| Formula | Symmetry | System | Method | Remark | ⁹¹Zr isotropic hyperfine coupling constant [MHz] |
|---|---|---|---|---|---|
| monoclinic ZrO2 | P21/c | Se on O's site, charge +1, spin 1/2, on the O site with 3 Zr at a mean 2.09 Å, about C1 symmetry, nucleus: Zr with 6 O at 2.03 to 2.25 Å and 1 Se at 2.95 Å, 2.95 Å from the atom with the most spin | DD-PBE0 on HSE06 geometries | this charge is never the stable one; the isotropic part is numerically unsure by about 3 MHz; the isotropic part lacks core polarization | -5.71 |
| HfZrO<sub>4</sub> | No. 7 | C<sub>O</sub>-F<sub>O</sub> pair, polar orthorhombic phase, Hf and Zr in alternate (001) planes, charge -2, spin 1/2, on the O site with 1 Hf and 2 Zr at a mean 2.11 Å and the O site with 2 Hf and 2 Zr at a mean 2.19 Å, about C1 symmetry, nucleus: Zr with 7 O at 2.08 to 2.22 Å, 3.31 Å from the atom with the most spin | r2SCAN on HSE06 geometries | hardly checked against measurements for such a metal; much of the isotropic part may be the PAW potential's error; the isotropic part is numerically unsure by about 3 MHz; the orbital term is left out, and may be large; the isotropic part lacks core polarization; in a test radical the isotropic part was over 25% off the all-electron value | 25.1 |